Calculated properties

We ran r²SCAN+rVV10 on Cs₃(HF₂)₂I (space group Amm2, No. 38) and found that its Fröhlich coupling α of the electrons is 4.29, its binding of the electrons' large polaron is 136.1 meV, its Fröhlich coupling α of the holes is 8.14, its static permittivity behind the polarons is 7.3 and its mean energy of the longitudinal polar phonons is 30 meV.